{"formula": "SrCa3Cl8", "sg": "Pm-3m", "xc": "rVV10", "remark": "doubtful: the cell and its end members may not have kept one structure", "energy of mixing from SrCl2 and CaCl2 in the Fm-3m structure [meV/atom]": 5.508}